Computed values

We ran PBE+D3(BJ) on AlAs$_6$B$_5$ (P-6m2) and found that its calculated band gap E$_g$ is 0.41 eV.
When AlGa$_2$In$_3$P$_6$ (P3m1) (biaxially strained by +2.4% in the (0001) plane) is calculated with HSE06@PBE, the calculated band gap E$_g$ is 1.33 eV.
When rock salt magnesium sulfide (Fm-3m) (biaxially strained by +2.25% in the (111) plane) is calculated with HSE06@PBE, the calculated band gap E$_g$ is 3.60 eV.
We ran PBE+D3(BJ) on trigonal ordered ReSe₁.₅Te₀.₅ (P3̄m1, trigonal) and found that its calculated band gap E$_g$ is 0.00 eV.
When AlCuN$_2$Rb (P-4m2) is calculated with GGA-PBEsol, the calculated band gap E$_g$ is 0.00 eV.
When As$_2$BSc (Amm2) is calculated with DFT-LDA, the calculated band gap E$_g$ is 0.00 eV.
We ran r2SCAN meta-GGA on iron vanadate (F222) (using the FeNbO$_4$ cell parameters) and found that its calculated band gap E$_g$ is 0.31 eV. In the lab, unstrained FeVO4 (P-1) shows an optical gap of 2.1 eV.
We ran HSE06@PBE on phosphorus tribromide (P6$_3$) and found that its calculated band gap E$_g$ is 3.94 eV.